Computed values

tetragonal Al$_5$Pd$_4$Co (110) (P4/mmm) (6.3 Å film) was studied in HSE (remark: doubtful: it includes the strain energy of another functional's geometry), where its surface energy per unit area equals 1.46 J/m2.

A neutral Zn-on-Ti antisite (site 2 of 5) in Ti12ZnGa3 (P4/mmm) (32-atom cell) was studied in r²SCAN, where its avg. 1NN radial relaxation around the defect (+ outward, − inward) equals -0.035 Å and its largest displacement of a host atom equals 0.127 Å.

Within PET-MAD-S 1.6 (machine-learned potential), orthorhombic CdPb$_2$Se$_3$ (Immm) is found to have an incompressibility of 52 GPa.

Mo replacing Ti in hexagonal Ir$_3$Ti (P6$_3$/mmc) (1 in 6) was studied in r²SCAN, where its lattice constant a equals 5.479 Å, its lattice parameter c equals 4.406 Å, its average nearest-neighbor distance at the 12-coordinate dopant site equals 2.724 Å and its change in cell volume per atom equals -0.062 %.